DFT results

According to DFT (r2SCAN), Sc6PtSb2 (P-62m) has a worst-axis ρ_0λ of 52.5 ×10⁻¹⁶ Ω m² and a transport spin polarization P_t of 55 %.
According to DFT (r2SCAN), TbPdAl (Pnma) has a worst-axis ρ_0λ of 26.3 ×10⁻¹⁶ Ω m².